Calculated properties

Compound & Symmetry & Theory & Formation energy per atom [eV atom⁻¹] \\
\hline
Hf-Ni compound Hf$_{2}$Ni & I4/mcm & r²SCAN+rVV10 & -0.3 \\